At the r²SCAN+rVV10 level, a surface Hf atom (bonded to 6 O, and to F of the adsorbate; 1.0 Å below the adsorbate-free surface's top heavy atom) beside reacted HF (split into F (on Hf) and H (on O)) on hydroxylated m-HfO2(001) slab with 7.6 bridge-bonded OH per nm² of surface (θ = 0.95 nm⁻²) (remark: other products may be lower) shows a distance from Hf to its nearest bonded O neighbour of 2.06 Å, a longest Hf-O bond distance of 2.27 Å and a d(Hf–F_ads) of 1.99 Å.